DFT results

We ran PBE on HfO2 (P4_2/nmc) ([100] axis strained uniaxially by +3%) and found that its strain energy per atom is 6.220 meV atom⁻¹ and its uniaxial stress (tension positive) is 5.793 GPa.
We ran MACE-MPA-0 (machine-learned potential) on Zn4ZrP2As2 (P4/mmm) (remark: without LO-TO splitting) and found that its highest phonon wavenumber at q = 0 (without LO–TO splitting) is 347 cm^-1.